First-principles data

rhombohedral Li2 Nb1 O6 Ta1 (R-3, No. 148) was studied in GGA-PBEsol, where its theoretical band gap equals 2.86 eV.
rhombohedral I1 N1 Pb2 (R-3m, No. 166) was studied in r2SCAN+rVV10, where its theoretical band gap equals 0.00 eV.
orthorhombic Ba1 O2 Sn1 (Pma2, No. 28) was studied in HSE06@PBE, where its theoretical band gap equals 2.61 eV.
Within HSE06@PBE, gamma-WO3 (biaxial ε∥ = -1%, (001) plane) is found to have a theoretical band gap of 3.01 eV. In the lab, unstrained WO3 (monoclinic, P21/c) shows a band gap of 2.8 eV.
Within GGA-PBE, tetragonal Ba2 O6 Sn1 Ti1 (P4mm, No. 99) (biaxial ε∥ = +0.5%, (001) plane) is found to have a theoretical band gap of 2.23 eV.
Within PBE0, Na2HgGeO4 (Pmm2) (at 4.5 GPa) is found to have a theoretical band gap of 1.82 eV.
trigonal Al1 N2 Ta1 (P-3m1, No. 164) was studied in r²SCAN, where its theoretical band gap equals 0.00 eV.
Within LAK, LaPb2NbO6 (P4/mmm) is found to have a theoretical band gap of 0.00 eV.
Within PBE+D3(BJ), trigonal Hf1 Nb1 Se2 Te2 (P3m1, No. 156) is found to have a theoretical band gap of 0.00 eV.
A two-dimensional (2D) nanosheet of Mo2 S4 Se2 Ti1 was studied in WC, where its theoretical band gap equals 0.00 eV.
Within GGA-PBEsol, tetragonal Cu2 Fe1 Se4 Sn1 (I-42m, No. 121) is found to have a theoretical band gap of 0.00 eV. In the lab, Cu2 Fe1 Se4 Sn1 (stannite, I-42m) shows an optical gap of 1.18 eV (approximate, film grown at 400 C, UV-visible spectrophotometry).
CaF2 (Fm-3m) (-2% biaxial strain in the (001) plane) was studied in HSE06@PBE, where its theoretical band gap equals 9.56 eV. Experiment gives unstrained CaF2 (Fm-3m) a band gap of 11.8 eV.